First-principles data

An ordered monolayer of the carboxylic acid C5H10O2 (R-COOH → RCOO* + H*, R = butyl, H* on a surface anion) on clean monoclinic HfO2(001) (2.53 molecules per square nanometre, with 2 in the computational cell) was studied in rev-vdW-DF2 (remark: this kind of calculation missed its lab check; includes a rearrangement of the surface), where its z_max(molecules) − z_max(uncoated surface), excluding H atoms equals 4.2 angstrom.